Simulation summary

Q: What does HSE06 give for MgZn4S5 [P3m1]?
A: The magnetic moment is 0.00 μ_B/atom.

Task: estimate the HSE06 result for GaAlO3 [Pna21].
Answer: magnetic moment 0.00 μ_B/atom

Task: estimate the r2SCAN+rVV10 result for PbCu2O2 [C2/c].
Answer: magnetic moment 0.00 μ_B/atom

Task: estimate the r2SCAN result for Sr4PdCu3 [Pmm2].
Answer: magnetic moment 0.00 μ_B/atom

Task: estimate the r2SCAN+rVV10 result for In2AlP3 [Imm2].
Answer: magnetic moment 0.00 μ_B/atom

Q: What does r2SCAN give for monoclinic SrNb2O6?
A: The magnetic moment is 0.00 μ_B/atom.

Q: What does r2SCANh give for La2O2(O2) [C2/m]?
A: The magnetic moment is 0.00 μ_B/atom.

Q: What does r2SCAN+D4 give for PtSeS [P3m1]?
A: The magnetic moment is 0.00 μ_B/atom.

Task: estimate the r2SCAN result for Zr6Sn2O [P4/mnc].
Answer: magnetic moment 0.00 μ_B/atom

Q: What does r2SCAN+rVV10 give for PbLu2Te4 [P2/m]?
A: The magnetic moment is 0.00 μ_B/atom.

Task: estimate the r2SCAN+rVV10 result for Ba2ZnO3 [C2/c].
Answer: magnetic moment 0.00 μ_B/atom

Q: What does HSE06 give for Cd8TeS7 [F-43m]?
A: The magnetic moment is 0.00 μ_B/atom.

Q: What does r2SCAN give for La4ON2 [R-3m] (remark: the magnetic order is undecided)?
A: The magnetic moment is 0.13 μ_B/atom.

Q: What does r2SCAN+rVV10 give for Sb2TeSe2 [Pnma]?
A: The magnetic moment is 0.00 μ_B/atom.

Q: What does r2SCAN give for Zn2PbSiAs4 [I-4]?
A: The magnetic moment is 0.00 μ_B/atom.

Q: What does r2SCAN+rVV10 give for YSc3S6 [P21/m]?
A: The magnetic moment is 0.00 μ_B/atom.

Q: What does r2SCAN+U give for Li2VOF4 [Cmcm] (remark: the magnetic order is undecided)?
A: The magnetic moment is 0.12 μ_B/atom.

Task: estimate the r2SCAN result for SrRuSi2 [Cmcm].
Answer: magnetic moment 0.00 μ_B/atom

Task: estimate the r2SCAN+rVV10 result for Nb4H3Se2S6 [P63/mmc] (remark: the magnetic order is undecided).
Answer: magnetic moment 0.05 μ_B/atom

Task: estimate the r2SCAN+rVV10 result for CsKAg2Te2 [P-3m1].
Answer: magnetic moment 0.00 μ_B/atom

Q: What does r2SCAN+D4 give for GeSiSe3 [P21/c]?
A: The magnetic moment is 0.00 μ_B/atom.

Q: What does r2SCAN give for Mg2Ge2Sb3P [C2]?
A: The magnetic moment is 0.00 μ_B/atom.

Q: What does r2SCAN give for AgZn2GaS4 [I-42m]?
A: The magnetic moment is 0.00 μ_B/atom.

Q: What does r2SCAN give for Ba3Zn2Ge2 [Immm]?
A: The magnetic moment is 0.00 μ_B/atom.